{"compound": "gaseous Al(N(CH3)2)2(EtCp)", "system": "partial pressure 10 Pa in 100 Pa of N₂", "method": "unimolecular rate theory on PBE0-D3(BJ)", "remark": "the same calculation in ωB97M-V missed its lab check on main-group rates", "lg(k_upper / s⁻¹) at 100 °C, one-step unimolecular decomposition, sum over channels": -7.6, "lg(k_upper / s⁻¹) at 200 °C, one-step unimolecular decomposition, sum over channels": -3.2, "lg(k_upper / s⁻¹) at 300 °C, one-step unimolecular decomposition, sum over channels": -0.3, "lg(k_upper / s⁻¹) at 400 °C, one-step unimolecular decomposition, sum over channels": 2.0, "lower-limit temperature for total one-step unimolecular decomposition at 0.01 s⁻¹ [°C]": 240}
{"compound": "titanium–strontium neutral-atom pair in isolation", "system": "lowest-energy spin-unrestricted solution found", "method": "scalar-relativistic r2SCAN", "expectation value of S² at a separation of 0.25 Å": 0.05, "expectation value of S² at a separation of 0.3 Å": 6.00, "expectation value of S² at a separation of 0.35 Å": 2.01, "expectation value of S² at a separation of 0.4 Å": 2.05, "expectation value of S² at a separation of 0.45 Å": 2.05, "expectation value of S² at a separation of 0.5 Å": 2.05}
{"compound": "amorphous Hf2Si2O5N2", "system": "reaction Si-N + H2O → Si-OH + H-N of one molecule with one Si-N bond, at one 1.69 Å bond picked as typical, with the attacked Si bonded to 2 O and 2 N, and the leaving N to 3 Si at angles of 120° and 151° to the bond", "method": "r2SCAN+rVV10", "remark": "this method missed its lab check on reaction energies; a learned potential made the glass; other bonds change too; the search is unsure in glasses with a metal; the attacked bond doesn't fully break", "reaction energy ΔE referenced to the isolated molecule and the bare glass, negative if favorable [eV]": 0.79}
{"compound": "clean Cu(111)", "system": "reaction HfI4 → HfI3* + I* at a full inhibitor layer of butanethiol (bound by BuSH → C4H9S* + ½ H2; 6.1 per nm²), simulation cell cross-section 1.48 nm²", "method": "rev-vdW-DF2//r2SCAN+rVV10", "remark": "not checked against measurements; a higher saddle may lie on the way; an inhibitor lifts off the surface, over an unknown barrier; an unconfirmed saddle; includes a rearrangement of the surface; the inhibitors move aside, over an unknown barrier", "transition-state level, with the zero of energy at the separated reactants [eV]": 1.67, "transition-state energy relative to the adsorbed state [eV]": 2.05, "change in transition-state energy due to the inhibitor (inhibited − uninhibited, most favorable site on each) [eV]": 3.65}
{"compound": "the reaction RuH(PF2)(PF3)2* → RuH(PF2)(PF3)* + PF3* on Ru(0001)", "method": "harmonic transition-state theory on rev-vdW-DF2", "remark": "this method missed its lab check on barriers; an earlier saddle may be higher", "log10(kf/s⁻¹) at 200 °C": 6.4, "log10(kf/s⁻¹) at 300 °C": 7.5, "log10(kf/s⁻¹) at 400 °C": 8.3, "base-10 logarithm of the per-site reverse rate constant in s⁻¹ at 300 °C and unit coverages": 6.7}
{"compound": "the gas-phase dissociative ionization e⁻ + MgMe(OH) → Mg(OH)⁺ + CH3 + 2 e⁻", "method": "r2SCAN-D4//ωB97X-D3(BJ)", "remark": "not checked against measurements", "thermochemical threshold at 0 K [eV]": 9.93}
{"compound": "Al-terminated D022 Al3Ti(001) with a flat, clean surface", "system": "(1×1) slab", "method": "PBEsol + Boltzmann transport", "remark": "the same calculation in r2SCAN missed its lab check on pure metals", "1 - p (0 for a specular surface)": 0.249, "resistivity increase due to surface scattering times film thickness, per surface, for thick films [μΩ cm nm]": 6.07, "diffuse scattering fraction 1 - p before relaxation (0 for specular scattering)": 0.248, "(ρ − ρ_bulk)·d per surface of a thick film in the fully diffuse limit [μΩ cm nm]": 24.36}
{"compound": "ZrHfO₄", "space_group": "Pc", "system": "O self-interstitial, polar orthorhombic phase, Hf and Zr in alternate (001) planes, charge +1, spin 1/2, about C1 symmetry, nucleus: O with 2 Hf at 2.06 to 2.10 Å and 1 Zr at 2.19 Å, 3.4 Å from the atom with the most spin", "method": "HSE", "remark": "this charge is never the stable one", "site-projected net spin of p character (PAW sphere) [electrons]": 0.019}
{"compound": "diamond cubic Si", "system": "defect pair of a substitutional N dopant and a substitutional N dopant, D3d configuration in charge state 0", "method": "r²SCAN", "average N–Si bond length (3 bonds) for the second of the defect's two N atoms (64-site supercell, single k-point) [angstrom]": 1.839, "average distance between one of the two defect N atoms and 3 neighboring Si atoms (64-site supercell, single k-point) [angstrom]": 1.839, "total magnetic moment (spin contribution) [μB]": 0}
{"compound": "amorphous InGaZnO4 of low density (4.75 g/cm³)", "system": "In atom (neighbours O at 2.13, 2.15, 2.24 and 2.26 Å; H at 1.86 Å; nearest metal Zn at 3.11 Å; 1.86 Å from the defect) at interstitial H (charge -1; as H on metal; nearest metals In at 1.9 Å, Zn at 1.9 Å, In at 2.3 Å, Ga at 3.1 Å and In at 3.3 Å)", "method": "r²SCAN", "remark": "such values missed their lab check, which had only other elements; a learned potential made the glass; usually not the lowest form at this charge; includes a lasting rearrangement of the glass; the sign means little, as η is near 1", "quadrupole coupling constant C_Q of ¹¹⁵In [MHz]": 209, "asymmetry ηQ of the quadrupole coupling tensor": 0.93}
{"compound": "dissociative electron capture by gaseous CH₂Cl₂ to give CHCl₂ + H⁻", "method": "r2SCAN-D4//ωB97X-D3(BJ)", "remark": "not checked against measurements", "thermochemical threshold at 0 K [eV]": 3.12}
{"compound": "gaseous Zn(allyl)2", "method": "PBE0-D3(BJ)", "dipole moment of the molecule, μ [D]": 1.11, "energy of the highest-lying occupied molecular orbital [eV]": -6.10, "calculated HOMO–LUMO gap [eV]": 5.47, "ZPE [kJ mol⁻¹]": 364.9, "S° at T = 298 K [J/(mol K)]": 408, "harmonic frequency of the mode with the highest IR intensity [cm⁻¹]": 1694}